| Formula | Theory | Remark | Result |
|---|---|---|---|
| amorphous gallium-silver-germanium-selenium (19 at.% Ga, 5 at.% Ag, 42 at.% Ge and 34 at.% Se) | r²SCAN with HSE06's shift | a learned potential made the glass; this method failed a lab check: Tauc gap, between like materials | computed Tauc gap 0.483 eV |
| amorphous Si21Ge5Se64Te10 | r²SCAN with HSE06's shift | a learned potential made the glass; this method failed a lab check: Tauc gap, between like materials | computed Tauc gap 1.64 eV |
| a-Zr34.8Ba3.9O36.8N24.5 | r2SCAN meta-GGA | a learned potential made the glass | static dielectric constant 26.7 |
| amorphous In81Zn12Al7 oxide | r2SCAN meta-GGA | a learned potential made the glass | static dielectric constant 15.6 |
| a-Al20.4Si11.8Y7.1O52.9N7.9 | r²SCAN with HSE06's shift | a learned potential made the glass | computed Tauc gap 5.45 eV; refractive index at 633 nm 1.749 |
| amorphous Si66Zr19La15 oxynitride with 31% N | r2SCAN meta-GGA | a learned potential made the glass | static dielectric constant 11.8 |
| amorphous Si29Sr27B24Ti20 oxide | r²SCAN+rVV10 | a learned potential made the glass | mean bond length 2.039 Å; formation energy -3.06 eV/atom |
| a-Al-Hf-La-Ti-O (cation ratio Al:Hf:La:Ti = 55:18:16:11) | r²SCAN with HSE06's shift | a learned potential made the glass | computed Tauc gap 4.63 eV; refractive index at 633 nm 1.919 |
| amorphous As27Ge18Si11Te36.1Se7.9 | r²SCAN+D3 | a learned potential made the glass | computed gap without tail states 1.22 eV |
| amorphous germanium-arsenic-tellurium (11.5 at.% Ge, 24 at.% As and 64.5 at.% Te) | a learned potential | - | density 5.319 g/cm³; number density 29.49 atoms/nm³; mean coordination 2.594 |
| a-Zr24.3Hf10.9O53.1N11.7 | r²SCAN+rVV10 | a learned potential made the glass | density 6.863 g/cm³; Young's modulus 157 GPa; mean coordination of the cations 6.35; mean bond length 2.141 Å; formation energy -3.29 eV/atom |
| a-Si0.538C0.253N0.209:H (9 at.% H, 2.643 g/cc) | r²SCAN+rVV10 | a learned potential made the glass | Young's modulus 216 GPa; mean bond length 1.918 Å; formation energy -0.233 eV/atom; pressure -5.6 GPa |
| a-Zr20.9Si7Sr6.2Hf4.6O41.7N19.6 | r²SCAN with HSE06's shift | a learned potential made the glass | computed Tauc gap 3.65 eV; refractive index at 633 nm 2.211 |
| amorphous In57Sn21Zn13Hf9 oxide | r²SCAN with HSE06's shift | a learned potential made the glass | refractive index at 633 nm 2.089 |
| amorphous Ge49Ta27Pb14La10 oxide | r²SCAN+rVV10 | a learned potential made the glass | density 5.912 g/cm³; Young's modulus 62.4 GPa; mean coordination of the cations 5.12; mean bond length 2.052 Å; formation energy -2.30 eV/atom |
| amorphous In65Zn20Sn15 oxide | r2SCAN meta-GGA | a learned potential made the glass | static dielectric constant 15.3 |